formula, symmetry, case, method, remark, result
amorphous In-Ga oxide (In:Ga = 1:1), -, "Ga atom (bonded to 5 O; 3.54 Å from the defect) at an O vacancy (charge 0; the missing O was bonded to 2 In and 1 Ga; nearest metals In at 1.8 Å, In at 2.3 Å, Ga at 3.0 Å, Ga at 3.1 Å and Ga at 3.3 Å)", r2SCAN, not checked against measurements; a learned potential made the glass; with the core hole its sign may differ, initial-state ΔBE(Ga 1s) vs. the Ga mean in the defect-free film -0.41 eV; change in the atom's initial-state Ga 1s binding energy on introducing the defect 0.06 eV
gaseous BCl(NH3)⁻, -, "doublet, in loosely held pieces, anion of: amminechloroboron", ωB97X-D3(BJ), the ion is at best metastable, zero-point vibrational energy 1.044 eV; lowest harmonic vibrational frequency 124 1/cm; ω_max (harmonic) 3509 1/cm
Ti single atom on divacancy-defective freestanding h-BN monolayer, -, -, rev-vdW-DF2 on r2SCAN+rVV10 geometries, not checked against measurements; leaving the opening costs more, energy barrier for passing through the monolayer from the landing site 0.64 eV
amorphous Ga-Zn mixed oxide with a molar Ga-to-Zn ratio of 1:5, -, "Zn atom (bonded to 4 O at 1.94 to 2.00 Å), defect-free quenched configuration #1", LAK on r2SCAN geometries, such values missed their lab check; a learned potential made the glass, nuclear quadrupole coupling constant C_Q of ⁶⁷Zn -10.6 MHz
hydroxylated α-quartz SiO₂(0001) surface with a geminal silanol density of 9.7 OH/nm², -, "etch step (*O)2Si(OH)2 + HF(g) + HF(g) → (*O)SiF(OH)2 + *OH + HF(g) (HF breaking the Si-O back bond, with a second HF as the proton's relay), simulation cell with a 1.44 nm² cross-section parallel to the surface", RPBE//r2SCAN+rVV10, not checked against measurements; a better way to the gas may need less, desorption energy of the product molecule 0.01 eV
oxygen vacancy near the a-SiO₂/a-InGaZnO₄ interface, -, "0.8 Å into the amorphous InGaZnO4 from interface 1, total charge +2, reaction: among the atoms of H in the O vacancy + H on a nearby anion, a step that breaks In-O, Zn-O, Zn-O, O-H and Si-H and forms Ga-O, In-O, Zn-O, O-H and Si-H", r2SCAN + harmonic transition-state theory, "one path at one site in one model; a more direct path may be much lower; more than one step, with one saddle converged; the reactants have a lower arrangement; only H's modes are counted; no tunnelling; not checked against measurements", "forward kinetic isotope effect, k_H/k_D, at 125 °C 1.2; forward kinetic isotope effect, k_H/k_D, at 400 °C 1.2"
grain boundary diffusion of Ga along the Σ5 (210)[001] symmetric tilt grain boundary in fcc Al, -, -, r2SCAN, this method missed its lab check; may depend on the cell's width, "activation energy in the easiest direction minus the bulk value -0.67 eV; minimum Q_gb plus segregation energy, relative to lattice diffusion -0.95 eV"
amorphous Ga-Zn mixed oxide with a molar Ga-to-Zn ratio of 1:2, -, "Ga atom (bonded to 4 O; 3.54 Å from the defect) at an O vacancy (charge +2; the missing O was bonded to 2 Ga and 2 Zn; nearest metals Ga at 2.1 Å, Zn at 2.4 Å, Zn at 2.8 Å, Ga at 3.0 Å and Zn at 3.4 Å)", r2SCAN, such values missed their lab check; a learned potential made the glass; includes a lasting rearrangement of the glass, NQCC C_Q for Ga-71 17.9 MHz; η_Q 0.72
polar Pca2₁ ZrO₂ with cation-site Y and anion-site F fractions of 6.25% and 3.12% respectively, -, "stress-free, one Zr₃₀Y₂O₆₂F₂ SQS, monodomain, 1 = long axis, 3 = polarization direction with fluorite as the nonpolar reference", PBEsol, not checked against measurements, C11 352 GPa; C22 365 GPa; C33 356 GPa; C23 125 GPa; C13 109 GPa; C12 141 GPa
Na₂Li₅Sn₄, No. 166, structure optimized with r2SCAN, r2SCAN with spin–orbit coupling, -, mean Fermi velocity v_F 6.21 ×10⁵ m/s
rock-salt MgO, -, "(111) film at +1% biaxial strain, space group R-3m, pseudocubic axes a ≤ b ≤ c", PBEsol, the same calculation in r2SCAN+rVV10 missed its lab check; r2SCAN+rVV10 missed a lab check of how strain shifts anatase's soft mode, frequency of the soft mode polarized along a 375 1/cm; frequency of the b-polarised soft phonon 375 1/cm; soft phonon frequency for polarization along c 375 1/cm; fractional soft-mode contribution to ε_ion along a 0.33; soft-mode fraction of the ionic dielectric constant along b 0.33; soft-mode dielectric strength normalised to the sum over all polar phonons (E ∥ c) 0.33
a-InGaZnO (In:Ga:Zn = 2:1:2), -, "O atom (neighbours Ga at 1.80 Å (which has 4 O), Ga at 1.89 Å (3 O), Zn at 1.95 Å (5 O); 3.0 Å from the defect) at an O vacancy holding one H (charge -1; as H on metal; the missing O was bonded to 1 In, 1 Ga and 2 Zn; nearest metals Ga at 1.5 Å, In at 1.9 Å, Zn at 2.2 Å, In at 3.0 Å and In at 3.6 Å)", r2SCAN, "not checked against measurements; a learned potential made the glass; metals trap two of the electrons, and in HSE06 such forms are almost never as stable as charge +1; without the cell's charged background, about 0.2 eV higher per unit of positive charge; with the core hole its sign may differ", initial-state ΔBE(O 1s) vs. the O mean in the defect-free film -0.27 eV; change in the atom's initial-state O 1s binding energy on introducing the defect -0.34 eV
reaction [VOF(H₂O)₄]⁺ + F⁻ ⇌ [VOF₂(H₂O)₃] + H₂O in aqueous solution, -, -, PBE0-D3(BJ)/SMD//B3LYP-D4 with 12 explicit outer waters, the same calculation in ωB97M-V/SMD missed its lab check; the method's mean absolute error on like measurements is 2.2 log units, log10 K_assoc at T = 25 °C 2.4
unfunctionalized TiN(100), -, "ordered monolayer of the thiol C11H24S (R-SH → RS* + ½ H2, R = undecyl), Γ = 4.48 molecules nm⁻², 2/cell", BEEF-vdW on rev-vdW-DF2 geometries, not checked against measurements, SAM formation energy per molecule vs the unfunctionalized surface and gas-phase precursor (negative if exothermic) -1.54 eV; WF of the uncoated surface 3.14 eV
amorphous phase of InGaZnO₄ (270 K/ps quench), -, "Ga atom (bonded to 4 O at 1.83 to 1.88 Å), defect-free quenched configuration #2", LAK on r2SCAN geometries, such values missed their lab check; a learned potential made the glass, NQCC C_Q for Ga-71 -9.2 MHz
[Ru(HCO₃)(OH)(H₂O)₄]⁺ in aqueous solution, -, "octahedral, doublet, ligand bound by 1 O, protonated at O; ligand, in any protonation state: carbonate", ωB97M-V/SMD//B3LYP-D4 with no outer waters, -, partial charge on Ru from IAO population analysis 1.35 e; intrinsic atomic orbital charge on the carbonate ligand -0.59 e; average IAO charge per water ligand 0.18 e; hydroxo ligand charge q(OH) from IAO population analysis -0.47 e; most positive IAO partial charge among the hydrogen atoms 0.447 e; Ru atomic spin density 0.85
gaseous BMeI2⁻, -, "doublet, anion of: diiodo(methyl)borane", ωB97X-D3(BJ), -, B-C internuclear distance 1.590 angstrom; centre-to-ligand B–I distance 2.243 angstrom; θ_C-B-I 113 °; I–B–I valence angle 111 °
InP, No. 216, "ordered substitutional alloy with Ga occupying 1/4 of the In sites, charge-neutral In₃GaP₄ cell with P-43m symmetry, under [111] uniaxial tensile stress, remaining stresses zero", r2SCAN, -, d(Ga–P) of the most stretched bond at tensile strain ε = 12.5% 2.717 angstrom; d(Ga–P) of the most stretched bond at tensile strain ε = 13.2% 2.795 angstrom; d(Ga–P) of the most stretched bond at tensile strain ε = 14.1% 2.874 angstrom; d(Ga–P) of the most stretched bond at tensile strain ε = 14.6% 2.918 angstrom; d(Ga–P) of the most stretched bond at tensile strain ε = 14.8% 2.987 angstrom; d(Ga–P) of the most stretched bond at tensile strain ε = 15% 3.032 angstrom
gas-phase dissociative ionization e⁻ + SeMe → Se⁺ + CH3 + 2 e⁻, -, -, r2SCAN-D4//ωB97X-D3(BJ), not checked against measurements, thermodynamic threshold energy at 0 K 12.40 eV
"polar orthorhombic (Pca2_1) ZrO₂, Y on 6.25% of cation sites, Si on 3.12% of cation sites, compensating O vacancies on 1.56% of O sites", -, "0 GPa, Zr₂₉Y₂SiO₆₃ quasirandom supercell, single configuration", r2SCAN, not checked against measurements, mean optical dielectric constant 4.88
P42/mnm SnO₂ with [Nb_Sn] = 1.7×10²¹ cm⁻³ (6.25% of Sn sites), -, "neutral dopants arranged periodically, cell fixed to the undoped r2SCAN cell", r2SCAN, "not checked against measurements; dopant states pin the Fermi level, so the carrier count is an estimate", spin-orbit-induced change in the band-filling energy E_F − E_c of the undoped host at equivalent rigid-band electron doping -0.001 eV
"cubic rocksalt (B1) AlN with zinc and titanium substituting 8.33% and 8.33% of the cations, respectively", -, "0 GPa, Al₄₀Zn₄Ti₄N₄₈ quasirandom supercell, single configuration", r2SCAN, not checked against measurements, a-axis lattice constant 4.085 angstrom
reaction Al(iPr-amd)* → Al* + iPr-amd* on Cu(111), -, "iPr-amd: N,N'-diisopropylacetamidinate", RPBE//rev-vdW-DF2, -, barrier height from the adsorbed reactant to the transition state 2.74 eV
Σ3 (111)[1-10] symmetric tilt grain boundary in bcc Mo, -, "pulled along its normal at 0 K with the lateral lattice held, 30-site bicrystal 4.5 Å across at its narrowest with boundaries 14 Å apart, 450 eV cutoff, strain counted from the clean bicrystal's length", r2SCAN, not fully relaxed, largest void radius at 24% strain (measured to the nearest nucleus) 3.3 angstrom; largest lateral slip between neighbouring atoms (at 24% strain) 0.3 Å